tetragonal Sc<sub>5</sub>RuPd<sub>4</sub> (space group P4/mmm) was studied in PET-OMat-S (machine-learned potential), where its VRH shear modulus G equals 40.95 GPa, its polycrystalline Young's modulus (Hill) equals 109.7 GPa, its second-order elastic constant C<sub>11</sub> equals 168.8 GPa, its second-order elastic constant C<sub>12</sub> equals 81.49 GPa, its second-order elastic constant C<sub>13</sub> equals 93.40 GPa and its second-order elastic constant C<sub>33</sub> equals 148.2 GPa.
monoclinic Ba<sub>2</sub>SiTe<sub>4</sub> (space group P2<sub>1</sub>/m) was studied in DFT-r2SCAN, where its VRH shear modulus G equals 10.71 GPa, its polycrystalline Young's modulus (Hill) equals 27.90 GPa, its Voigt-Reuss-Hill Poisson ratio ν<sub>VRH</sub> equals 0.303, its longitudinal sound velocity v<sub>l</sub> (polycrystalline) equals 2.739 km s⁻¹, its v<sub>t</sub> (polycrystal) equals 1.457 km s⁻¹ and its θ<sub>D</sub> from elastic constants equals 143.9 K.
Within DFT-r2SCAN, tetragonal Ag<sub>2</sub>GaBO<sub>4</sub> (space group I-4) is found to have a VRH shear modulus G of 33.11 GPa, a polycrystalline Young's modulus (Hill) of 92.67 GPa, a second-order elastic constant C<sub>11</sub> of 218.2 GPa, a second-order elastic constant C<sub>12</sub> of 127.1 GPa, a second-order elastic constant C<sub>13</sub> of 136.3 GPa and a second-order elastic constant C<sub>33</sub> of 164.7 GPa.
Within DFT-r2SCAN, hexagonal Sr<sub>3</sub>Pt (space group P6<sub>3</sub>22) is found to have a VRH shear modulus G of 11.96 GPa, a polycrystalline Young's modulus (Hill) of 30.21 GPa, a second-order elastic constant C<sub>11</sub> of 34.97 GPa, a second-order elastic constant C<sub>12</sub> of 13.28 GPa, a second-order elastic constant C<sub>13</sub> of 13.29 GPa and a second-order elastic constant C<sub>33</sub> of 41.82 GPa.